First-principles data

* Ta2NbWSe8 [P2/m, no. 10]: PBE average Se-site bond length (3 nearest neighbors) 2.575 angstrom
* HfVSe4 [P21/c, no. 14]: PBEsol average Se-site bond length (3 nearest neighbors) 2.555 angstrom
* ZrSnSe4 [P2/m, no. 10]: PBE+D3(BJ) average Se-site bond length (3 nearest neighbors) 2.720 angstrom
* NbSnSe4 [P2/m, no. 10]: PBE+D3(BJ) average Se-site bond length (3 nearest neighbors) 2.682 angstrom